Calculated properties

| Formula | Symmetry | Theory | Formation energy from the elements [eV atom⁻¹] |
|---|---|---|---|
| Ga$_2$S$_6$SiZn | P2 | r2SCAN+rVV10 | -0.84 |